Computed values

Task: estimate the r2SCAN result for Hf2Zr8MnSb5 in I422.
Answer: mean atomic volume 21.7 Å³ per atom

Task: estimate the r2SCAN result for CaNi2Ge in P63/mmc.
Answer: mean atomic volume 17.4 Å³ per atom